We ran LAK on PdCo₅ [P3̄m1] (at 15 GPa) and found that its density of states N(E) averaged over approximately EF ± 0.2 eV is 0.660 states/eV per atom, its spin polarization P close to the Fermi level is -63.17 % and its maximum site-projected spin moment is 1.977 Bohr magnetons.